Calculated properties

When trigonal BSnTaZr [P3m1, trigonal] is calculated with DFT-PBEsol, the enthalpy of formation is -0.56 eV per atom.
We ran hybrid DFT (HSE06) on trigonal B2Ga2N3Sb [P3m1, trigonal] (remark: doubtful: it includes the strain energy of another functional's geometry) and found that its enthalpy of formation is 0.04 eV per atom.
We ran DFT (LDA) on PtC2O4 [P21/c] and found that its enthalpy of formation is -1.00 eV per atom.
When tetragonal IrRu8 [I4/mmm, tetragonal] is calculated with SevenNet-l3i5 (machine-learned potential), the enthalpy of formation is 0.06 eV per atom.